## zinc-blende GaAs (F-43m), interstitial H, in its lowest form at each charge
DD-r²SCAN results
defect relaxation volume in charge state -1 at E$_F$ = E$_{VBM}$: 3.1 Å3
relaxation volume (charge state -1, electron reservoir at the CBM): -15.0 Å3
linear strain dependence of the formation energy under in-plane biaxial tension on (001), defect charge -1, Fermi level pinned at the valence band edge: -17 meV/%
rate of change of the formation energy with uniaxial-stress tensile strain along [110], q = -1, Fermi energy at the valence band edge, lowest value over orientations: -12 meV/%
max ∂E$_{form}$/∂ε for [110] uniaxial stress, tension positive, maximum taken over orientations, charge state q = -1, ε$_F$ = VBM: -4 meV/%

## baddeleyite-type HfO$_2$, W interstitial, at the lowest point of the migration energy curve
r²SCAN results
remark: a rival form or path lies close; a doubtful electronic state; not checked against measurements
defect relaxation volume in charge state +2 at E$_F$ = E$_{VBM}$: 13.9 Å3
relaxation volume (charge state +2, electron reservoir at the CBM): 15.7 Å3